Simulation summary

Q: What does r2SCAN+rVV10 give for orthorhombic AlAuTe₂ (space group No. 72)?
A: The average volume per atom is 29 Å³/atom.

Task: estimate the r²SCAN result for orthorhombic BaLiN₂ (space group No. 38).
Answer: average volume per atom 16 Å³/atom

Task: estimate the r2SCAN+rVV10 result for tetragonal ZnCd₃Ge₂Si₂As₈ (space group No. 81).
Answer: average volume per atom 24 Å³/atom

Task: estimate the r²SCAN result for Ni3H2Se (space group P4/nmm).
Answer: average volume per atom 10 Å³/atom